First-principles data

Within RPBE//r2SCAN+rVV10, the etch reaction PbF2(s) + 2 CH4(g) → Pb(CH3)2(g) + 2 HF(g) of PbF2 (bulk) (space group Fm-3m) (remark: only r2SCAN+rVV10 has a lab check's verdict) is found to have an overall reaction energy, normalized per atom removed of 4.49 eV.